Computed values

compound; space group; system; theory; remark; isotropic ¹¹⁹Sn hyperfine coupling a [MHz]; axial ¹¹⁹Sn hyperfine coupling b (A∥ = a + 2b) [MHz]
rutile SnO2; P42/mnm; Ca on Sn's site, charge -1, spin 1/2, about Cs symmetry, nucleus: Sn with 6 O at 1.99 to 2.08 Å, 4.77 Å from the atom with the most spin; DD-PBE0 on HSE06 geometries; the isotropic part lacks core polarization; 12.8; 0.25